Compound; Case; Functional; Nearest-neighbour C_ads–Mo_surf distance [Å]; Nearest-neighbour H_ads–Mo_surf distance [Å]; Nearest-neighbour O_ads–Mo_surf distance [Å]; Longest C-H bond length in the adsorbate [Å]; C–O bond distance in the adsorbate [Å]
adsorbed HCHO on Mo(110) (cyclopentadienyl precoverage 2.3 nm⁻²); supercell area of 1.75 nm²; rev-vdW-DF2; 2.31; 2.09; 2.09; 1.15; 1.43